[DFT-HSE06] Ti3Pd5 [P4/mmm], Zr substituting for Ti (next to 9 Pd and 5 Ti), 1 in 12: density of states within about 0.4 eV of the Fermi energy = 0.462 states/eV per atom
[DFT (LDA)] NbZrHf2S8 [Pm], neutral missing S atom (V_{S}) (site 5 of 8), supercell size: 24 atoms, reference: pure elements (remark: doubtful: it includes the strain energy of another functional's geometry): ΔEf = 3.90 eV
[SevenNet-0 (machine-learned potential)] Mg3La4 [Cmmm], Sn substituting for Mg, 1 in 12 (remark: doubtful: it relaxed to a cell whose proportions differ from the given one's by over 8%): substitutional energy = -1.35 eV
[DFT-r2SCAN] Rb6Na2Au4Bi3Sb [Cm]: enthalpy of formation = -0.50 eV per atom
[SevenNet-0 (machine-learned potential)] Pb3SrO4 [Pm-3m]: G_VRH = 35.55 GPa, VRH-averaged elastic modulus E = 92.65 GPa, maximum zone-centre phonon frequency ω_max of the modelled cell = 184.8 1/cm, ν_VRH = 0.303, speed of sound (longitudinal, polycrystalline) = 3.771 km/s, vt (polycrystal) = 2.005 km/s
[MS-PBEl] BaCuCrTe3 [P21/m] (remark: doubtful: it includes the strain energy of another functional's geometry): enthalpy of formation = -0.78 eV per atom
[DFT-r2SCAN] MgSrBa2 [P4/mmm], (1 1 0)-oriented surface, 12.2 Å thick layer: specific surface energy = 0.38 J/m²
[DFT-PBEsol] ordered Rb0.5K0.5MnCl3 [Cmmm] (remark: doubtful): average electron effective mass = 1.22 m₀
[PET-OMat-S (machine-learned potential)] BaLaAuTe3 [P21/m], neutral Ba-on-La antisite, 24-atom cell, from the pure elements: ΔEf = 0.94 eV
[r2SCAN+rVV10] K3Sb2 [C2/c], (1 1 0)-oriented surface, 12.9 Å thick layer: electron work function = 2.50 eV
[DFT-r2SCAN] Au12Pd3V [P4/mmm], neutral vanadium self-interstitial, 32-atom supercell: spin polarisation in the vicinity of the Fermi level = 8.33 %, net spin magnetic moment per cell = 3.071 μ_B, maximum atom-resolved spin moment = 2.693 μ_B
[MGGAC] HgO [P3_221]: theoretical maximum bandgap in the neighbourhood of the Fermi energy = 1.795 eV, theoretical electronic gap between occupied and empty levels = 1.795 eV [measured: HgO (montroydite, Pnma): band gap = 1.9 eV]
[DFT-HSE06] Hf2Sb [I4/mmm], (0 0 1)-oriented surface, 18.9 Å thick layer (remark: doubtful: it includes the strain energy of another functional's geometry): specific surface energy = 2.55 J/m²
[r2SCAN+SOC] Cu5Pt2Ge [Pbam], Pd replacing Pt (Pd_{Pt}), 1 of 8 replaced: substitutional energy = 0.07 eV
[PET-OMat-S (machine-learned potential)] ordered FeGa4Al0.5In0.5 [I4/m]: G_VRH = 33.93 GPa, VRH-averaged elastic modulus E = 88.77 GPa, maximum zone-centre phonon frequency ω_max of the modelled cell = 405.5 1/cm, ν_VRH = 0.308, speed of sound (longitudinal, polycrystalline) = 4.298 km/s, vt (polycrystal) = 2.263 km/s
[DFT-r2SCAN] HgCd2Mg3Te6 [Cm]: length of lattice vector a = 17.05 Å, lattice parameter b = 4.612 Å, c-axis lattice parameter = 10.96 Å
[vdW-DF2] ordered AgInS0.5TeSe0.5 [C2]: volume = 33.7 Å³/atom
[DFT-PBEsol] Ni2KSe2 [I4/mmm]: density of states within about 0.4 eV of the Fermi energy = 1.087 states/eV per atom
[DFT-PBEsol] FrRbK2Br2Cl2 [P2/m]: G_VRH = 7.40 GPa, VRH-averaged elastic modulus E = 19.09 GPa, maximum zone-centre phonon frequency ω_max of the modelled cell = 139.0 1/cm, excess enthalpy over a mechanical mixture of P2/m FrRbK2Cl4 and P2/m FrRbK2Br4 = 4.781 meV atom⁻¹, ν_VRH = 0.289, speed of sound (longitudinal, polycrystalline) = 2.697 km/s
[DFT-r2SCAN] Ga4NP3 [P3m1], (11-20)-oriented surface, 7.4 Å thick layer: theoretical minimum vertical band gap = 1.759 eV
[DFT-HSE06] Hg4CdMg2Te7 [Cm], neutral Te self-interstitial (Te_{i}), 42-atom supercell: theoretical maximum bandgap in the neighbourhood of the Fermi energy = 0.744 eV, theoretical electronic gap between occupied and empty levels = 0.744 eV
[DFT-r2SCAN] PdNiZn5 [P4/mmm]: density of states within about 0.4 eV of the Fermi energy = 0.331 states/eV per atom
[DFT-r2SCAN] Hf8TeSeS2 [Imm2]: volume = 20.8 Å³/atom
[optB88-vdW] BiSr8Sb5 [I-4], neutral Bi on the Sb site (Bi_{Sb}) (site 1 of 2), supercell size: 28 atoms, reference: pure elements (remark: doubtful: it includes the strain energy of another functional's geometry): ΔEf = 0.30 eV